compound, symmetry, system, theory, remark, result
gaseous Cu(nacnac)(OH2), -, "name: aqua(N,N'-dimethyl-2,4-pentanediiminato)copper", ωB97X-D3(BJ), -, zero-point energy correction 5.939 eV
Ge4SeS3, P-1, "Sb on S's site, an ordered alloy, on the 2i site with 3 Ge neighbours at a mean 2.44 Å", HSE06, may be too deep; a charge may not be stable; not checked against measurements, emission bandwidth at 300 K for electron capture by a center of charge 0 0.27 eV